Simulation summary

wurtzite ZnS, +2.25% uniaxial strain along [0001] by PET-OMat-S+D3(BJ) (machine-learned potential) -> min. optical phonon freq. at Γ (imag. as negative) 72.01 cm-1